crystal; symmetry; method; magnetic moment per atom [μB/atom]
In4GaN5; I-4; r²SCAN+rVV10; 0.00
Gd2Fe3Ni7; P2/m; r²SCAN; 0.27